Simulation summary

## CaNi4Sb2 in I4/mcm
r2SCAN-L results
remark: doubtful: it includes the strain energy of another functional's geometry
enthalpy of formation: -0.36 eV per atom

## Rh3Sn in Pm-3m, (111) surface, 6.8 Å film
PBEsol results
surface energy σ: 1.57 J m-2

## ordered W0.5Mo0.5S0.5Se1.5 in Pmc21, orthorhombic, isolated sheet, 2 layers thick
LDA results
remark: doubtful
ionization energy: 5.68 eV

## Ti2ZrMoSe8 in C2/m, sheet, 1 layer
HSE06 results
E_vac − EF: 5.67 eV

## iron(II) pyrophosphate in P21/c, monoclinic, neutral native oxygen interstitial, 44 atoms per supercell
r2SCAN0 results
calculated ε(lowest unoccupied) − ε(highest occupied): 2.201 eV
total magnetic moment per cell: 34 μ_B
highest spin moment of any atom: 4.197 μ_B

## Ta2Co in I4/mcm, Pb substituting for Ta, 6.25% Pb
r2SCAN results
a: 6.109 Å
lattice parameter c: 4.986 Å
average bond length at the dopant site (15 nearest neighbors): 3.032 Å
per-atom volume change ΔV/V0: 1.380 %

## CsCl-type RhIn in Pm-3m, Ta substituting for Rh, 3.12% Ta
HSE06 results
DOS near EF (about ±0.4 eV): 0.313 states/eV per atom

## AgInSe2 in R-3m, Ta substituting for Ag, 1 in 13
r2SCAN results
a: 3.990 Å
lattice parameter c: 19.79 Å
average bond length at the dopant site (6 nearest neighbors): 2.626 Å
per-atom volume change ΔV/V0: 0.786 %

## Ti4VBi2 intermetallic in I4/mcm, tetragonal
MACE-MPA-0 (machine-learned potential) results
bulk modulus B: 80 GPa

## Nb2Rh in I4/mcm, (100) surface, 9.3 Å film
HSE06 results
E_vac − EF: 3.81 eV

## Ni3Au2In2 in R-3m, (0001) surface, 13.3 Å film
HSEsol results
remark: doubtful
E_vac − EF: 4.44 eV

## Sc4AsSb2Bi in P2/m, monoclinic, neutral bismuth antisite on the scandium site (next to 1 As, 2 Bi and 3 Sb), 32 atoms per supercell
PBEsol results
DOS near EF (about ±0.4 eV): 0.235 states/eV per atom

## hcp elemental silver in P63/mmc, hexagonal, substitutional lead dopant, 1 of 36 replaced
PBEsol results
DOS near EF (about ±0.4 eV): 0.266 states/eV per atom

## Cs2IrCl4Br2 in I4/mmm, tetragonal, (100)-oriented surface, 11.1 Å thick
PBEsol results
magnetic moment: 0.11 μB/atom

## strontium lanthanum oxide (SrLa2O4) in Fd-3m, cubic, phosphorus on the oxygen site, 1 of 16 replaced
r2SCAN results
remark: doubtful: two programs disagree under PBEsol
highest spin moment of any atom: 0.596 μ_B

## FrIBrCl in R3m, rhombohedral, selenium on the iodine site, 1 of 8 replaced
HSE06 results
calculated maximum gap around the Fermi energy: 1.259 eV
total magnetic moment per cell: 1 μ_B
highest spin moment of any atom: 0.501 μ_B